DFT results

Task: estimate the r²SCAN+rVV10 result for RbGa3Te4 [P2/m].
Answer: ΔEf -0.60 eV per atom

Task: estimate the HSE06 result for Cu3N [Pm-3m].
Answer: ΔEf 0.20 eV per atom
Experiment gives it a formation enthalpy of 74.4 kJ/mol (D0_9, 298.15 K).

Q: What does r²SCAN give for MgRe2N4 [P-3m1]?
A: The ΔEf is -0.27 eV per atom.

Task: estimate the PBEsol result for Cs2BaZn4Ga4Sb8O32 [P-4].
Answer: ΔEf -1.66 eV per atom

Task: estimate the r²SCAN+U result for BaNiO2 [I-42d].
Answer: ΔEf -1.87 eV per atom

Q: What does r²SCAN give for Li3Au [Fm-3m]?
A: The ΔEf is -0.39 eV per atom.

Q: What does r²SCAN+rVV10 give for Ta2MoBSb [Cmcm]?
A: The ΔEf is -0.39 eV per atom.

Task: estimate the rev-vdW-DF2 result for RhBiSb [P2_1/c].
Answer: ΔEf -0.30 eV per atom

Q: What does r²SCAN give for Ta12TlGe3C6Se6 [P-62m]?
A: The ΔEf is -0.72 eV per atom.

Q: What does r²SCAN give for CaZnAsF [R-3m]?
A: The ΔEf is -2.05 eV per atom.

Q: What does r²SCAN+rVV10 give for RbTl3Cl2F2 [R-3m]?
A: The ΔEf is -1.76 eV per atom.

Q: What does HSEsol give for K24Bi7BrCl48 [P-1]?
A: The ΔEf is -1.65 eV per atom.

Q: What does r²SCAN give for Y2PaRu [Pnma]?
A: The ΔEf is -0.33 eV per atom.

Task: estimate the r²SCAN+rVV10 result for Th5Ag2Sb [I4/mcm].
Answer: ΔEf -0.22 eV per atom

Task: estimate the r²SCAN result for Ba3LaY8O16 [Pmn21].
Answer: ΔEf -3.58 eV per atom

Q: What does r²SCAN give for Ta5Nb7 [Cmmm]?
A: The ΔEf is 0.00 eV per atom.